| Compound | System | Functional | Remark | Result |
|---|---|---|---|---|
| otherwise clean Si(111)2×2 with adatoms | reaction H* + H* → H2(g) (recombinative desorption) at an adatom and the nearest rest atom (Si-H and Si-H), 1.54 nm² surface cell | transition-state theory on HSE06-D3(BJ)//r2SCAN+rVV10 | r2SCAN+rVV10 missed its lab check on barriers | log10 k (k in s⁻¹) at 400 °C -3.6; log10 k (k in s⁻¹) at 600 °C 0.4; log10 k (k in s⁻¹) at 800 °C 2.8; log10 k (k in s⁻¹) at 1000 °C 4.6 |
| α-cristobalite SiO₂(101) with a single-silanol density of 4.9 nm⁻² | reaction O-H* + Si2H6 → O-SiH2(SiH3)* + H2 (first ligand exchange), 1.63 nm² supercell | transition-state theory on r2SCAN+rVV10 | this method missed its lab check on barriers | log10(k_f/s⁻¹) at 300 °C starting from the adsorbed pre-reaction complex -2.3; log10(k_f/s⁻¹) at 400 °C starting from the adsorbed pre-reaction complex -0.3 |
| Si0.5Ge0.5(100)-(2×1), with one H on each dimer atom | etch step (*Si)2GeF2 + HF(g) + H2O(g) → (*Si)GeF3 + *SiH + H2O(g) (HF breaking the Ge-Si back bond, with H2O as the proton's relay; once the site has reacted with 1 HF), at a site where one Ge atom starts bonded to F at 1.74, F at 1.76, Si at 2.39, Si at 2.39 Å, 1.22 nm² cell | transition-state theory on RPBE//r2SCAN+rVV10 | r2SCAN+rVV10 missed its lab check on barriers; a lower path may exist; one random arrangement of the alloy | log10 of the rate coefficient in s⁻¹ for crossing the activation barrier from the adsorbed state, 25 °C -19.2 |
| biaxially strained (+1.5%) clean Si(001)-(2×1) | reaction As (second layer) + Si (top layer) → As (top layer) + Si (second layer) (direct exchange between the top two layers; the two bonded atoms swap places directly, with no adatom or vacancy to help), 2.44 nm² surface cell | transition-state theory on r2SCAN+rVV10 | not checked against measurements; a bare dimer is flat rather than buckled in some state; its electronic state is in doubt; on this stretched face a flat dimer may be lower | log10 k (k in s⁻¹) at 400 °C 4.2; log10 k (k in s⁻¹) at 600 °C 6.2; log10 k (k in s⁻¹) at 800 °C 7.4; log10 k (k in s⁻¹) at 1000 °C 8.2 |
| hydroxylated monoclinic ZrO2(-111), with 4.5 bridging OH per nm² | reaction O-H* + SiH(NMe2)3 → O-SiH(NMe2)2* + HNMe2 (first ligand exchange), 1.33 nm² cell | transition-state theory on HSE06-D3(BJ)//r2SCAN+rVV10 | r2SCAN+rVV10 missed its lab check on barriers; a more strongly bound state lies off this path | lg(k/s⁻¹), adsorbed state → TS, at 100 °C 4.8; lg(k/s⁻¹), adsorbed state → TS, at 200 °C 6.4; lg(k/s⁻¹), adsorbed state → TS, at 300 °C 7.5; lg(k/s⁻¹), adsorbed state → TS, at 400 °C 8.2 |
| β-Si3N4(0001) with 6.0 NH2 and 6.0 NH per nm² | etch step (*N)SiF3 + HF(g) + NH3(g) → *NH + NH3(g) + SiF4(g) (HF breaking the last Si-N back bond, with NH3 as the proton's relay; once the site has reacted with 2 HF; the site also has a dative bond), 1.50 nm² cell | transition-state theory on RPBE//r2SCAN+rVV10 | r2SCAN+rVV10 missed its lab check on barriers; the reference surface relaxed to a lower form | log10 of the rate coefficient in s⁻¹ for crossing the activation barrier from the adsorbed state, 25 °C -2.3; log10 of the rate coefficient in s⁻¹ for crossing the activation barrier from the adsorbed state, 250 °C 3.9; log10 of the rate coefficient in s⁻¹ for crossing the activation barrier from the adsorbed state, 600 °C 7.2 |
| clean Si(001)-2×1, with one P atom just under the site | reaction AsH3(g) → AsH2* + H* (dissociative adsorption) at the two atoms of one dimer (bare Si and bare Si), 2.36 nm² cell | transition-state theory on rev-vdW-DF2//r2SCAN+rVV10 | r2SCAN+rVV10 missed its lab check on barriers; a lower path may exist; the adsorbed state is at another site | lg(k/s⁻¹), adsorbed state → TS, at 400 °C 8.3; lg(k/s⁻¹), adsorbed state → TS, at 600 °C 9.2; lg(k/s⁻¹), adsorbed state → TS, at 800 °C 9.8; lg(k/s⁻¹), adsorbed state → TS, at 1000 °C 10.2 |
| adsorbate-free amorphous Al₂O₃ | ligand transfer O* + NbF5 → O-NbF4* + F*, which hands F to a top Al atom (originally bonded to 3 O), 1.11 nm² surface cell | transition-state theory on rev-vdW-DF2//r2SCAN+rVV10 | not checked against measurements; a higher saddle may lie on the way; a ligand has nearly transferred in the adsorbed state; one patch of a glass that a learned potential made; other bonds change too | log10 of the rate coefficient in s⁻¹ for crossing the activation barrier from the adsorbed state, 150 °C 8.9; log10 of the rate coefficient in s⁻¹ for crossing the activation barrier from the adsorbed state, 250 °C 9.8; log10 of the rate coefficient in s⁻¹ for crossing the activation barrier from the adsorbed state, 350 °C 10.5 |
| stepped 4H-SiC(0001̄) surface with bilayer steps, H-terminated except at the reaction site | reaction C3H8(g) → CH(CH3)2* + H* (dissociative adsorption; CH(CH3)2 goes to the Si atom and H to the C atom) at an atom of a step's edge and a top atom bonded to it (bare Si and bare C), 2.62 nm² surface cell | transition-state theory on HSE06-D3(BJ)//r2SCAN+rVV10 | r2SCAN+rVV10 missed its lab check on barriers | lg(k/s⁻¹), adsorbed state → TS, at 1100 °C 7.8; lg(k/s⁻¹), adsorbed state → TS, at 1350 °C 8.6 |
| otherwise H-covered Ge(001)-2×1 | reaction Cl* + H* → HCl(g) (recombinative desorption; both atoms leave one Ge atom) with both atoms from the first of two neighbouring top atoms that aren't dimerised (GeH-Cl and GeH-H), 2.56 nm² cell | transition-state theory on ωB97M-V//r2SCAN+rVV10 | r2SCAN+rVV10 missed its lab check on barriers | log10 k (k in s⁻¹) at 300 °C -5.1; log10 k (k in s⁻¹) at 400 °C -2.3; log10 k (k in s⁻¹) at 500 °C -0.2 |
| Nb(110) with 7.3×10¹⁴ F/cm² on its terrace | etch step *NbF2 + *F → NbF3(g) (the Nb is an adatom, and takes F from the terrace), 1.23 nm² surface cell | transition-state theory on RPBE//r2SCAN+rVV10 | not checked against measurements; the products lie above the transition state | log10 k for crossing the barrier at 25 °C (k in s⁻¹) 2.4; log10 k for crossing the barrier at 250 °C (k in s⁻¹) 6.9; log10 k for crossing the barrier at 600 °C (k in s⁻¹) 9.4 |
| SrTiO₃(001) (tetragonal phase, TiO₂ termination, no adsorbates) | etch step *OH + *OH → *O + H2O(g) (H2O forming from OH and a neighbouring OH; once the site has reacted with 2 HBr), 1.21 nm² surface cell | transition-state theory on HSE06-D3(BJ)//r2SCAN+rVV10 | not checked against measurements; the initial surface may have a lower form; the products lie above the transition state | log10 k for crossing the barrier at 25 °C (k in s⁻¹) -2.3; log10 k for crossing the barrier at 250 °C (k in s⁻¹) 4.2; log10 k for crossing the barrier at 600 °C (k in s⁻¹) 7.6 |
| RuAl(110) with 1.0 chlorine atoms per square nanometre on the terrace | etch step *AlCl2 + *Cl → AlCl3(g) (the Al is an adatom, and takes Cl from the terrace), 1.00 nm² surface cell | transition-state theory on RPBE//r2SCAN+rVV10 | not checked against measurements; its electronic state is in doubt; r2SCAN+rVV10's magnetism here may be an artefact; the products lie above the transition state | log10 k for crossing the barrier at 25 °C (k in s⁻¹) 8.3; log10 k for crossing the barrier at 250 °C (k in s⁻¹) 10.2; log10 k for crossing the barrier at 600 °C (k in s⁻¹) 11.2 |
| amorphous InGaZnO4 with 6.9 OH per nm² | reaction O-H* + O-GaMe2* → (O)2GaMe* + CH4 (later ligand exchange; following O-H* + GaMe3 → O-GaMe2* + CH4; the grafted Ga is bonded to two O of the surface), 1.16 nm² cell | transition-state theory on HSE06-D3(BJ)//r2SCAN+rVV10 | r2SCAN+rVV10 missed its lab check on barriers; one patch of a glass that a learned potential made; other bonds change too | log10 k (k in s⁻¹) at 100 °C -5.8; log10 k (k in s⁻¹) at 200 °C -1.9; log10 k (k in s⁻¹) at 300 °C 0.7; log10 k (k in s⁻¹) at 400 °C 2.5 |
| bare InP (001) slab with a mixed-dimer 2×4 reconstruction | reaction PH2C(CH3)3(g) → PHC(CH3)3* + H* (dissociative adsorption; PHC(CH3)3 goes to the In atom and H to the P atom) at the two atoms of one dimer (bare In and bare P), 2.77 nm² surface cell | transition-state theory on ωB97M-V//r2SCAN+rVV10 | r2SCAN+rVV10 missed its lab check on barriers | lg(k/s⁻¹), adsorbed state → TS, at 400 °C 2.7; lg(k/s⁻¹), adsorbed state → TS, at 550 °C 4.5; lg(k/s⁻¹), adsorbed state → TS, at 700 °C 5.8 |
| β2(2×4) reconstruction of otherwise bare GaAs(001) | reaction AsH2* + H* → AsH* + H2(g) (elimination from an adsorbed fragment; the group's H leaves with the other site's H) at a threefold atom at the trench's edge and the dimer atom that it bears (Ga-AsH2 and As-H), 2.55 nm² surface cell | transition-state theory on r2SCAN+rVV10 | not checked against measurements | log10 k (k in s⁻¹) at 400 °C 0.4; log10 k (k in s⁻¹) at 550 °C 2.9; log10 k (k in s⁻¹) at 700 °C 4.6 |
| clean GaN(11-20) | reaction Sc (adatom) + Ga (top layer) → Sc (top layer) + Ga (adatom) (an adatom's exchange into the top layer), 1.14 nm² cell | transition-state theory on r2SCAN+rVV10 | not checked against measurements | log10(k/s⁻¹) from an intermediate at 700 °C 11.5; log10(k/s⁻¹) from an intermediate at 900 °C 11.7; log10(k/s⁻¹) from an intermediate at 1100 °C 11.8 |
| unpassivated W(110) surface | reaction SiMe3* → SiMe2* + Me* (further dissociation; following SiMe3(NMe2) → SiMe3* + NMe2*; the grafted Si is bonded to three W of the surface), 1.13 nm² surface cell | transition-state theory on rev-vdW-DF2//r2SCAN+rVV10 | not checked against measurements | log10 k (k in s⁻¹) at 100 °C 6.9; log10 k (k in s⁻¹) at 200 °C 8.2; log10 k (k in s⁻¹) at 300 °C 9.0; log10 k (k in s⁻¹) at 400 °C 9.6 |